DFT results

Compound	Method	Distance the dopant is driven in [nm]	Sheet resistance Rs [Ω/sq]	Dopant roll-off at the junction [nm/decade]	Active dopant concentration at zero depth [10¹⁹ cm⁻³]
40 nm of Si with 6×10²⁰ cm⁻³ As on 1×10¹⁸ cm⁻³ B, after 0.0015 s at 1250 °C with 4 times the interstitials	VASP (r2SCAN) with the Fermi model	5.24	141	0.756	23.4